At the r2SCAN+rVV10 level, a short-circuited capacitor of tetragonal P4mm KNbO3(001) with Co-terminated CoAl(001) electrodes (ferroelectric thickness 17 cation layers, NbO2 terminal planes, CsCl-structure CoAl contacts strained to match the film, ideally abrupt interfaces, one domain, first layer next to the electrode that P points away from) (remark: not checked against measurements) shows a local cation–anion polar displacement normal to the interface at cation plane 7 of 0.10 angstrom, a local cation–anion polar displacement normal to the interface at cation plane 8 of 0.05 angstrom, a local cation–anion polar displacement normal to the interface at cation plane 9 of 0.10 angstrom, a local cation–anion polar displacement normal to the interface at cation plane 10 of 0.05 angstrom, a local cation–anion polar displacement normal to the interface at cation plane 11 of 0.10 angstrom and a local cation–anion polar displacement normal to the interface at cation plane 12 of 0.05 angstrom. At the r2SCAN+rVV10 level, an MFM capacitor at 0 V (ferroelectric: tetragonal P4mm BaTiO3 (001), both electrodes: Au (001)) (17 cation planes thick, ending in TiO2, fcc Au strained to fit the film, abrupt single-domain model, planes counted from the interface that the polarization points away from) (remark: not checked against measurements) shows a local cation–anion polar displacement normal to the interface at cation plane 7 of 0.10 angstrom, a local cation–anion polar displacement normal to the interface at cation plane 8 of 0.08 angstrom, a local cation–anion polar displacement normal to the interface at cation plane 9 of 0.09 angstrom, a local cation–anion polar displacement normal to the interface at cation plane 10 of 0.07 angstrom, a local cation–anion polar displacement normal to the interface at cation plane 11 of 0.07 angstrom and a local cation–anion polar displacement normal to the interface at cation plane 12 of 0.04 angstrom. At the r2SCAN+rVV10 level, a TiC(001)/P4mm-BaTiO3(001)/TiC(001) capacitor under short-circuit boundary conditions (17 cation planes thick, ending in TiO2, rock-salt TiC strained to fit the film, abrupt single-domain model, planes counted from the interface that the polarization points away from) (remark: not checked against measurements; the electrode is strained by up to 8.2%) shows a local cation–anion polar displacement normal to the interface at cation plane 7 of 0.09 angstrom, a local cation–anion polar displacement normal to the interface at cation plane 8 of 0.07 angstrom, a local cation–anion polar displacement normal to the interface at cation plane 9 of 0.09 angstrom, a local cation–anion polar displacement normal to the interface at cation plane 10 of 0.07 angstrom, a local cation–anion polar displacement normal to the interface at cation plane 11 of 0.09 angstrom and a local cation–anion polar displacement normal to the interface at cation plane 12 of 0.07 angstrom. At the r2SCAN+rVV10 level, a TiN(001)/P4mm-KNbO3(001)/TiN(001) capacitor under short-circuit boundary conditions (17 cation planes thick, ending in KO, rock-salt TiN strained to fit the film, abrupt single-domain model, polarity named as it started, planes counted from the interface that the polarization points away from) (remark: not checked against measurements; the electrode is strained by up to 6.0%; the film lost most of its polarization as it relaxed) shows a local cation–anion polar displacement normal to the interface at cation plane 7 of 0.07 angstrom, a local cation–anion polar displacement normal to the interface at cation plane 8 of 0.08 angstrom, a local cation–anion polar displacement normal to the interface at cation plane 9 of 0.03 angstrom, a local cation–anion polar displacement normal to the interface at cation plane 10 of 0.00 angstrom, a local cation–anion polar displacement normal to the interface at cation plane 11 of -0.03 angstrom and a local cation–anion polar displacement normal to the interface at cation plane 12 of -0.08 angstrom. At the r2SCAN+rVV10 level, a wurtzite-phase Al0.67Sc0.33N (0001) layer between two grounded Ta-terminated TaN (111) contacts (TaN in the rock-salt structure constrained to the film's in-plane cell, ordered alloy 8 cationic layers thick with minority cations along zigzag chains, one domain, sharp interfaces, polarization directed away from the electrode next to the first layer) (remark: not checked against measurements; the electrode is strained by up to 5.4%) shows a local cation–anion polar displacement normal to the interface at cation plane 7 of 0.47 angstrom and a local cation–anion polar displacement normal to the interface at cation plane 8 of 0.44 angstrom. At the r2SCAN+rVV10 level, a short-circuited capacitor of tetragonal P4mm BaTiO3(001) with Ni-terminated NiAl(001) electrodes (ferroelectric thickness 17 cation layers, TiO2 terminal planes, CsCl-structure NiAl contacts strained to match the film, ideally abrupt interfaces, one domain, first layer next to the electrode that P points away from) (remark: not checked against measurements) shows a local cation–anion polar displacement normal to the interface at cation plane 7 of 0.11 angstrom, a local cation–anion polar displacement normal to the interface at cation plane 8 of 0.09 angstrom, a local cation–anion polar displacement normal to the interface at cation plane 9 of 0.11 angstrom, a local cation–anion polar displacement normal to the interface at cation plane 10 of 0.09 angstrom, a local cation–anion polar displacement normal to the interface at cation plane 11 of 0.11 angstrom and a local cation–anion polar displacement normal to the interface at cation plane 12 of 0.09 angstrom. According to r2SCAN+rVV10, a shorted capacitor of wurtzite AlN (0001) between SrO-ended SrRuO3(001) electrodes (8 cation planes thick, cubic perovskite SrRuO3 strained to fit the film, abrupt single-domain model, planes counted from the interface that the polarization points away from) (remark: not checked against measurements; an electrode reconstructed) has a local cation–anion polar displacement normal to the interface at cation plane 7 of 0.49 angstrom and a local cation–anion polar displacement normal to the interface at cation plane 8 of 0.43 angstrom. According to r2SCAN+rVV10, a shorted capacitor of tetragonal (P4mm) BaTiO3 (001) between Pt(001) electrodes (17 cation planes thick, ending in BaO, at -1% biaxial strain, fcc Pt strained to fit the film, abrupt single-domain model, planes counted from the interface that the polarization points away from) (remark: not checked against measurements) has a local cation–anion polar displacement normal to the interface at cation plane 7 of 0.18 angstrom, a local cation–anion polar displacement normal to the interface at cation plane 8 of 0.18 angstrom, a local cation–anion polar displacement normal to the interface at cation plane 9 of 0.18 angstrom, a local cation–anion polar displacement normal to the interface at cation plane 10 of 0.18 angstrom, a local cation–anion polar displacement normal to the interface at cation plane 11 of 0.18 angstrom and a local cation–anion polar displacement normal to the interface at cation plane 12 of 0.18 angstrom.